Task: estimate the PBE+U result for Rb2Fe3Ge5O14 (P-1).
Answer: atomic volume 14 A^3/atom